compound  functional  Ge-I distance to the leaving ligand in the reactant [Å]  total Wiberg-Mayer bond order to the leaving ligand  relaxed force constant of the bond that breaks [N/m]  Bader charge on the leaving ligand in the reactant [e]  electronic dissociation energy to unrelaxed fragments [kJ/mol]
gas-phase reaction GeI2 → GeI + I  PBE0-D3(BJ)  2.554  1.19  145  -0.39  302